{"compound": "TiBr4(ads) → TiBr3(ads) + Br(ads) on Al-terminated Al3Ti(110)", "method": "harmonic transition-state theory on rev-vdW-DF2", "remark": "this method missed its lab check on barriers; no saddle was found on the path", "log10 of the reactive sticking probability at 300 °C": 0.0}
{"compound": "reactant complex of the gas-phase ligand exchange ScCp3 + Al(CH3)3 → Sc(CH3)Cp2 + Al(CH3)2Cp", "system": "spin multiplicity 1", "method": "ωB97X-D3(BJ)", "ΔS(298 K, 1 bar) relative to separated reactants [J/(mol K)]": -159.8, "sum of Hirshfeld charges on the atoms of the first reactant [e]": 0.25}
{"compound": "amorphous multicomponent oxide with In, Ga and Zn cations in a mole ratio of 4:1:1", "system": "In atom (neighbours O at 2.07, 2.11, 2.13, 2.17, 2.19 and 2.47 Å; nearest metal In at 3.23 Å; 5.08 Å from the defect) at an O vacancy holding one H (charge 0; as H on metal; the missing O was bonded to 3 In and 1 Zn; nearest metals In at 1.9 Å, Ga at 1.9 Å, In at 2.5 Å, In at 3.0 Å and Zn at 3.0 Å)", "method": "HSE06 on r²SCAN geometries", "remark": "not checked against measurements; a learned potential made the glass; the structure isn't a minimum in HSE06; it may ionize in a larger cell; this method's Ga and In couplings were 30 to 70% too small in two measured radicals; the isotropic part lacks core polarization; this form is never the stable one in HSE06", "isotropic hyperfine parameter a for In-115 [MHz]": 32.0, "¹¹⁵In HFCC (smallest-magnitude principal component) [MHz]": 31.3, "¹¹⁵In A-tensor principal value (middle by absolute value) [MHz]": 31.6, "principal value of A(¹¹⁵In) with the largest magnitude [MHz]": 33.0}
{"compound": "wurtzite BeO", "system": "pair made of a beryllium vacancy defect and a hydrogen interstitial (v_Be–H_i), global-minimum configuration found for each charge state", "method": "r2SCAN", "remark": "not checked against measurements", "defect relaxation volume for q = 0 [Å^3]": 2.2, "biaxial strain coefficient of the formation energy, (001) plane, tensile strain positive, charge state q = 0 [meV/%]": -72, "lowest slope of formation energy vs. tensile strain among defect orientations, uniaxial stress along [100], charge 0 [meV/%]": -43, "highest slope of formation energy vs. tensile strain among defect orientations, uniaxial stress along [100], charge 0 [meV/%]": -19}
{"compound": "interstitial O2 in a-InGaZnO with In:Ga:Zn = 2:1:2", "system": "void-adjacent site where it sits as triplet O2 in charge state 0, neither O bonded to a metal", "method": "HISS", "remark": "a learned potential made the glass; not checked against measurements, and a related check on crystals missed; one site in one model", "Ec − ε(0/2−) [eV]": 0.39, "Ec − ε(0/−) [eV]": 0.66, "Ec − ε(−/2−) [eV]": 0.11}
{"compound": "the reaction MoOCl4(g) + 2 NH3(g) → Mo(s) + N2(g) + 4 HCl(g) + H2O(g)", "method": "ωB97M(2) with measured sublimation enthalpies", "remark": "the same calculation in ωB97M-V missed its lab check", "change in enthalpy on reaction, ΔH, at 298 K [eV]": 0.61}
{"compound": "orthorhombic Sb2Se3", "space_group": "Pnma", "system": "B on Sb's site, on the 4c site with 6 Se neighbours at a mean 2.95 Å", "method": "HSE06", "remark": "a further charge may be stable; a charge may not be stable; a lower state may be missing", "q_min (lowest stable charge state) [e]": -2}
{"compound": "3C-SiC", "space_group": "F-43m, cubic", "system": "carbon vacancy defect (v_C), 3C polytype, charge +1, spin 1/2, about Cs symmetry, nucleus: C with 4 Si at 1.86 to 1.90 Å, 3.57 Å from the atom with the most spin, mean of 4 alike", "method": "DD-PBE0 on HSE06 geometries", "carbon-13 contact hyperfine coupling [MHz]": 15.4, "b(¹³C) (where A∥ = a + 2b) [MHz]": 2.90, "site spin magnetisation (Voronoi-cell integration) [electrons]": 0.029}
{"compound": "atomic H adsorbed on Ni-terminated δ-Ni2Si(100) (axes b < a < c) precovered with 1.9 (EtCp) per nm²", "system": "lateral cell area: 1.57 nm²", "method": "optB88-vdW//rev-vdW-DF2", "remark": "the same calculation in rev-vdW-DF2 missed its lab check on clean surfaces; the clean surface's cell may differ in width", "change in adsorbate binding energy from the clean surface (positive = weakened, negative = strengthened) [eV]": 0.00}
{"compound": "rearranged bare β-Ga2O3(010) after HCl adsorption to a coverage of 7.3 nm⁻²", "system": "A = 1.37 nm² per surface cell", "method": "r²SCAN+rVV10", "remark": "a rebuilt layer, which a real surface needn't reach; from a provisional projection", "mean ICOHP in the starting surface of the oxygen–gallium back bonds that remain intact, surface O subsequently bonded to 1 added H [eV]": -5.62, "bond-averaged ICOHP for intact back bonds from surface O with 1 added H to neighboring Ga, after modification [eV]": -5.31}
{"compound": "gas-phase oxidative addition Ir(MeCp) + H2O → IrH(MeCp)(OH)", "method": "r²SCAN-D4//ωB97X-D3(BJ)", "remark": "the same calculation in ωB97M-V missed its lab check on transition metals' reaction enthalpies; strong spin-orbit coupling is left out", "ΔH_rxn at 298 K [kJ/mol]": -285.2}
{"compound": "hydrogenated amorphous silicon carbonitride (SiCN:H) with 39% H (modelled as Si36N22C28H54)", "system": "one HF molecule, at one cell's bottleneck, centred 2.02 Å from the nearest atom of the undisturbed glass, closest contact H to H 1.86 Å", "method": "r²SCAN+rVV10", "remark": "the glass is a bond-switching model; for the intact gas, which may also react with the glass; a lower path may be missing", "distance covered in the barrier-crossing hop [Å]": 3.1, "net displacement of the most displaced host atom in the barrier-crossing event [Å]": 0.4, "ΔE‡ for that one hop from the shallower to the deeper site (coarser settings) [eV]": 0.06, "single-hop migration barrier from the deeper site (coarser settings) [eV]": 0.23}
{"compound": "β-Si3N4", "space_group": "P63/m, hexagonal", "system": "titanium interstitial (Ti_i), global-minimum configuration found for each charge state", "method": "DD-r²SCAN", "remark": "not checked against measurements", "relaxation volume at charge +2, Fermi level at the top of the valence band [Å^3]": 2.9, "trace of the relaxation volume tensor for q = +2, EF at the CBM [Å^3]": 7.4}
{"compound": "reaction I2* → 2 I* on Al-terminated θ-CuAl2(001)", "method": "rev-vdW-DF2", "remark": "this method missed its lab check; the path may rise further; only an estimate, as no saddle converged; a reactant or product has no intact minimum", "TS energy vs. gas-phase reactant [eV]": -1.68}
{"compound": "gas-phase DEA reaction GaOCl + e⁻ → GaCl⁻ + O", "method": "PBE0-D3(BJ)//ωB97X-D3(BJ)", "remark": "not checked against measurements", "thermochemical threshold at 0 K [eV]": 2.66}
{"compound": "gaseous Pt(OAc)", "system": "name: (acetato)platinum", "method": "binary-encounter-Bethe (BEB) theory on Hartree-Fock orbitals with an ωB97M-V threshold", "remark": "not checked against measurements; its ionization threshold is unsure; Hartree-Fock's electronic state may differ from DFT's", "70 eV total electron ionisation (EI) cross-section [Å²]": 13.3, "100 eV total electron ionisation (EI) cross-section [Å²]": 13.3, "200 eV total electron ionisation (EI) cross-section [Å²]": 11.1, "500 eV total electron ionisation (EI) cross-section [Å²]": 6.82, "1000 eV total electron ionisation (EI) cross-section [Å²]": 4.21}
{"compound": "single gas-phase pair of neutral Mg atoms", "system": "lowest-energy state found, zero impact parameter, as a function of c.m. collision energy", "method": "scalar-relativistic ωB97M-V", "remark": "not checked against measurements", "internuclear separation at closest approach for E = 1 eV [Å]": 2.477, "internuclear separation at closest approach for E = 3 eV [Å]": 2.059, "internuclear separation at closest approach for E = 10 eV [Å]": 1.517, "internuclear separation at closest approach for E = 30 eV [Å]": 1.090, "internuclear separation at closest approach for E = 100 eV [Å]": 0.798, "internuclear separation at closest approach for E = 300 eV [Å]": 0.573}
{"compound": "gas-phase dissociative ionization e⁻ + SnHMe3 → SnMe3⁺ + H + 2 e⁻", "method": "ωB97M-V//ωB97X-D3(BJ)", "remark": "not checked against measurements", "thermochemical threshold at 0 K [eV]": 9.55}
{"compound": "amorphous multicomponent oxide with In, Ga and Zn cations in a mole ratio of 2:2:1", "system": "Zn atom (bonded to 4 O; 2.49 Å from the defect) at interstitial H (charge -1; as H on metal; nearest metals In at 1.9 Å, In at 2.0 Å, Zn at 2.5 Å, Ga at 2.7 Å and Zn at 3.1 Å)", "method": "r2SCAN", "remark": "such values missed their lab check; a learned potential made the glass; usually not the lowest form at this charge; includes a lasting rearrangement of the glass", "⁶⁷Zn quadrupole coupling C_Q (eQV_zz/h) [MHz]": -25.0, "quadrupole asymmetry parameter η": 0.77}
{"compound": "HfZrO4", "space_group": "Pc", "system": "C on O's site, polar orthorhombic phase, Hf and Zr in alternate (001) planes, charge -1, spin 1/2, on the O site with 2 Hf and 2 Zr at a mean 2.19 Å, about C1 symmetry, nucleus: Zr with 6 O at 2.04 to 2.32 Å and 1 C at 2.19 Å, 2.19 Å from the atom with the most spin", "method": "DD-PBE0 on HSE06 geometries", "remark": "this charge is never the stable one; the isotropic part is numerically unsure by about 3 MHz; the isotropic part lacks core polarization", "a_iso(⁹¹Zr) [MHz]": -41.1}
{"compound": "TiSi2", "space_group": "Fddd", "system": "randomly placed interstitial H atoms, 2.9 per 100 lattice sites", "method": "PBEsol", "closest H···H contact [Å]": 3.12, "shortest H–Ti distance [Å]": 1.82, "shortest H–Si distance [Å]": 1.75, "closest Ti···Ti contact [Å]": 3.15, "shortest Ti–Si distance [Å]": 2.47, "closest Si···Si contact [Å]": 2.46}
{"compound": "a shorted capacitor of wurtzite AlN (0001) between MoSi2(110) electrodes", "system": "8 cation planes thick, tetragonal MoSi2 strained to fit the film, abrupt single-domain model", "method": "TASK on r²SCAN+rVV10 geometries", "remark": "the same calculation in HSE06 missed its lab check; an electrode reconstructed", "electron barrier height for polarization directed away from the interface [eV]": 3.61, "electron barrier height for polarization directed toward the interface [eV]": 3.51, "Schottky barrier for holes ΦBp (P away from the contact) [eV]": 2.40, "Φp (P pointing toward the interface) [eV]": 2.49}
{"compound": "anatase TiO2", "system": "iron-for-titanium substitution (Fe_Ti), global-minimum configuration found for each charge state", "method": "HSE06", "remark": "an unsure charge correction; the supercell may bias an open shell's anisotropy; not checked against measurements", "thermodynamic transition level ε(-1/-2) relative to the valence band maximum at a hydrostatic volumetric strain of +1.5% [eV]": 3.613, "(-1/-2) charge transition level above the VBM at +2% biaxial strain in the (001) plane [eV]": 3.439, "thermodynamic transition level ε(-1/-2) relative to the valence band maximum, uniaxial stress along [100] giving +1% strain [eV]": 3.640}
{"compound": "the gas-phase dissociation Si(OMe)3(OtBu) → Si(OMe)2(OtBu) + OCH3", "method": "r²SCAN-D4//ωB97X-D3(BJ)", "remark": "not checked against measurements", "energy required to break the bond at T = 0 K [eV]": 4.97}